Within r²SCAN, Mg3Zr (space group P4/nmm) is found to have a distance between nearest magnesium atoms of 3.09 angstrom and a distance between nearest zirconium atoms of 3.09 angstrom.
BaNiRhSn2 (space group I-4m2) was studied in r²SCAN, where its zz component of the Ba electric-field-gradient tensor in its principal axis system equals -8.66 ×10²¹ V/m², its asymmetry parameter of the electric field gradient at Ba equals 0.00, its unsigned quadrupole coupling constant (QCC) of Ba equals 49.4 MHz, its maximum barium nuclear quadrupole resonance (NQR) frequency equals 24.7 MHz, its zz component of the Ni electric-field-gradient tensor in its principal axis system equals 0.11 ×10²¹ V/m² and its asymmetry parameter of the electric field gradient at Ni equals 0.00.
Within r²SCAN, monoclinic Ba₂CaF₈ (barium calcium fluoride) (space group Cm, no. 8) is found to have an electron effective mass m* of 9.50 m_0.
orthorhombic Ag₁₄AlSn intermetallic (space group Amm2, no. 38) was studied in r²SCAN, where its Fermi-level DOS projected onto Ag 4d orbitals (per eV per Ag atom) equals 0.037, its Fermi-level DOS projected onto Al 3p orbitals (per eV per Al atom) equals 0.39, its Fermi-level DOS projected onto Sn 5s orbitals (per eV per Sn atom) equals 0.094 and its Fermi-level DOS projected onto Sn 5p orbitals (per eV per Sn atom) equals 0.39.
Within r²SCAN, monoclinic K₃Cm(PO₄)₂ (space group P2₁/m, no. 11) is found to have an energy above the hull (EAH) of 0.0 meV/atom, an E_coh per atom of 5.33 eV per atom, a ρ_calc of 4.61 g cm⁻³, a total magnetic moment of 0.00 μB per formula unit and a formation energy E_f calculated with spin–orbit coupling (SOC) of -2.764 eV per atom.
Within r²SCAN, tetragonal LaPt₂GaSi (lanthanum platinum gallium silicide) (space group P4/nmm, no. 129) is found to have a density of states at the Fermi level with spin-orbit coupling of 0.56 per eV per atom.
Y2IrPt3Si4 (space group P-4m2) was studied in r²SCAN, where its imaginary part of the dielectric constant due to interband transitions at 3 eV equals 11 and its imaginary part of the dielectric constant due to interband transitions at 5 eV equals 8.8.
Within r²SCAN, hexagonal Ag₃Ca₃P₂Si (space group P6̄2m, no. 189) is found to have a Fermi-level DOS projected onto Ca 3d orbitals (per eV per Ca atom) of 0.13, a Fermi-level DOS projected onto Ag 4d orbitals (per eV per Ag atom) of 0.096, a Fermi-level DOS projected onto Si 3p orbitals (per eV per Si atom) of 0.74 and a Fermi-level DOS projected onto P 3p orbitals (per eV per P atom) of 0.24.
Within r²SCAN, monoclinic Pd₄Cu₂Au₃ intermetallic (space group C2/m, no. 12) is found to have a minimum Pd–Cu interatomic distance of 2.68 angstrom and a minimum Cu–Au interatomic distance of 2.71 angstrom.
Within r2SCAN+rVV10, orthorhombic CsS₄SiSm (space group P2₁2₁2₁, no. 19) is found to have a zz component of the Cs electric-field-gradient tensor in its principal axis system of 6.68 ×10²¹ V/m², an asymmetry parameter of the electric field gradient at Cs of 0.29, an unsigned quadrupole coupling constant (QCC) of Cs of 0.554 MHz, a maximum cesium nuclear quadrupole resonance (NQR) frequency of 0.118 MHz, a zz component of the Si electric-field-gradient tensor in its principal axis system of -1.21 ×10²¹ V/m² and an asymmetry parameter of the electric field gradient at Si of 0.42.
Within r2SCAN+rVV10, C28H28CuN2O8 (space group P-1) is found to have a magnetic moment of 0.01 Bohr magnetons per atom.
Within r²SCAN, orthorhombic Hf₆RuRh₅ intermetallic (space group Cmmm, no. 65) is found to have a Fermi-level DOS projected onto Hf 5d orbitals (per eV per Hf atom) of 0.71, a Fermi-level DOS projected onto Ru 4d orbitals (per eV per Ru atom) of 0.51 and a Fermi-level DOS projected onto Rh 4d orbitals (per eV per Rh atom) of 0.73.
Within r²SCAN, CsGa(SeO4)2 (space group P-3) is found to have an electron effective mass m* of 0.63 m_0.
monoclinic RbSnF₅ (rubidium tin fluoride) (space group C2/c, no. 15) was studied in r²SCAN, where its energy above the hull (EAH) equals 18 meV/atom, its E_coh per atom equals 4.06 eV per atom, its ρ_calc equals 3.38 g cm⁻³ and its formation energy E_f calculated with spin–orbit coupling (SOC) equals -2.859 eV per atom.
tetragonal Pd₁₂Au₃Sn intermetallic (space group P4/mmm, no. 123) was studied in r²SCAN, where its CIE L* equals 83, its CIELAB a* (+ red, − green) equals 0.00, its CIELAB b* equals 5 and its chroma in the CIE L*a*b* colour space equals 5.
Within r2SCAN+rVV10, monoclinic Rb₃Ce₂SnS₆ (rubidium cerium tin sulfide) (space group C2/m, no. 12) is found to have a ΔHf of -1.72 eV per atom.
rhombohedral Li₄RhH₆ (lithium rhodium hydride) (space group R3̄c, no. 167) was studied in r²SCAN, where its wavelength of the dip in R(λ) equals 490 nm and its reflectivity at the dip equals 3 %.
orthorhombic Ce₂Pt₇Si₄ (cerium platinum silicide) (space group Pnma, no. 62) was studied in r²SCAN, where its Ce 5d electron count per atom (filled states) equals 2.2, its EF-referenced center of mass of the occupied Ce 5d partial DOS equals -3.24 eV, its Ce 4f electron count per atom (filled states) equals 1.2, its EF-referenced center of mass of the occupied Ce 4f partial DOS equals -0.42 eV, its Pt 5d electron count per atom (filled states) equals 8.9 and its EF-referenced center of mass of the occupied Pt 5d partial DOS equals -4.08 eV.
monoclinic NaCrCl₄ (sodium chromium chloride) (space group C2/c, no. 15) was studied in r2SCAN+U+rVV10, where its average partial charge on sodium by Bader partitioning equals 0.88 e, its average partial charge on chromium by Bader partitioning equals 1.67 e and its average partial charge on chlorine by Bader partitioning equals -0.64 e.
Within r2SCAN+rVV10, orthorhombic CsAgPu₂S₄ (cesium silver plutonium sulfide) (space group Cmcm, no. 63) is found to have a zz component of the Cs electric-field-gradient tensor in its principal axis system of -3.58 ×10²¹ V/m², an asymmetry parameter of the electric field gradient at Cs of 0.50, an unsigned quadrupole coupling constant (QCC) of Cs of 0.297 MHz, a maximum cesium nuclear quadrupole resonance (NQR) frequency of 0.062 MHz, a zz component of the Ag electric-field-gradient tensor in its principal axis system of -4.18 ×10²¹ V/m² and an asymmetry parameter of the electric field gradient at Ag of 0.06.
monoclinic BLaO₆W (space group P2₁, no. 4) was studied in r²SCAN, where its average partial charge on lanthanum by Bader partitioning equals 2.32 e, its average partial charge on tungsten by Bader partitioning equals 3.02 e, its average partial charge on boron by Bader partitioning equals 2.43 e and its average partial charge on oxygen by Bader partitioning equals -1.30 e.
triclinic YCuMo₂O₈ (yttrium copper molybdenum oxide) (space group P1, no. 1) was studied in r²SCAN, where its energy offset between the first and second valence bands equals 0.65 eV.
orthorhombic LaMg₄Ni₂ intermetallic (space group Cmmm, no. 65) was studied in r²SCAN, where its ρλ product along the least favorable axis equals 15.0 ×10⁻¹⁶ Ω m².
tetragonal LuRu₄B₄ (lutetium ruthenium boride) (space group I4₁/acd, no. 142) was studied in r²SCAN, where its C_abs/V of a small sphere in water (400–700 nm) equals 11 μm²/μm³ and its C_abs/V of a small sphere in water (700–1350 nm) equals 3.4 μm²/μm³.
Within r²SCAN, Ba4Nb14O23 (space group Cmmm) is found to have an optical dielectric constant (real part, 633 nm) of 6.3 and an optical dielectric constant (imaginary part, 633 nm) of 11.
YZrAl2 (space group Pmmm) was studied in r²SCAN, where its elastic tensor component C11 equals 118 GPa, its elastic tensor component C12 equals 72.8 GPa, its elastic tensor component C13 equals 43.5 GPa, its elastic tensor component C22 equals 115 GPa, its elastic tensor component C23 equals 66.1 GPa and its elastic tensor component C33 equals 129 GPa.
tetragonal Ag₂AlSnSe₄ (silver aluminum tin selenide) (space group I4̄, no. 82) was studied in r2SCAN+rVV10, where its Ag 4d electron count per atom (filled states) equals 9.8, its EF-referenced center of mass of the occupied Ag 4d partial DOS equals -4.10 eV, its Al 3p electron count per atom (filled states) equals 1.7, its Sn 5s electron count per atom (filled states) equals 1.7, its EF-referenced center of mass of the occupied Sn 5s partial DOS equals -6.97 eV and its Sn 5p electron count per atom (filled states) equals 1.8.
tetragonal Hf₂TiGa intermetallic (space group P4/mmm, no. 123) was studied in r²SCAN, where its elastic tensor component C11 equals 154 GPa, its elastic tensor component C12 equals 67.1 GPa, its elastic tensor component C13 equals 90.7 GPa, its elastic tensor component C33 equals 169 GPa, its elastic tensor component C44 equals 88.7 GPa and its elastic tensor component C66 equals 71.1 GPa.
Within r²SCAN, monoclinic GeKNpO₅ (space group C2/c, no. 15) is found to have a calculated energy gap of 1.15 eV.
Within r2SCAN + spin-orbit coupling, monoclinic Rb₅SrNbP₄ (rubidium strontium niobium phosphide) (space group Cc, no. 9) is found to have a spin splitting of the valence band of 0.00 meV and an energy separation of the spin-split conduction bands of 3 meV.
hexagonal Ag₅Se (silver selenide) (space group P6̄2m, no. 189) was studied in r²SCAN, where its calculated energy gap equals 0.00 eV.
Within r²SCAN, rhombohedral CaHg₂O₆Te (space group R3̄, no. 148) is found to have an electron eff. mass (ab plane) of 0.30 m_0 and a me* along c of 0.40 m_0.